r²SCAN+rVV10 run on film of cubic YN(100) on cubic ZnS(100) finished: W_sep = 1.15 J/m2, shortest interatomic distance across the interface = 1.98 angstrom, interfacial dipole = -1.66 eV
r²SCAN+rVV10 run on film of X1-La2SiO5(010) on trigonal Li2ZrF6(10-11) finished: W_sep = 0.85 J/m2, shortest interatomic distance across the interface = 1.83 angstrom, interfacial dipole = -0.63 eV
r²SCAN+rVV10 run on film of orthorhombic IrGe(101) on rhombohedral InSe(0001) (remark: this method failed a lab check: work of separation) finished: W_sep = 0.38 J/m2
r²SCAN+rVV10 run on film of c-BN(110) on X1-La2SiO5(100) finished: W_sep = 1.14 J/m2, shortest interatomic distance across the interface = 1.53 angstrom, interfacial dipole = 2.79 eV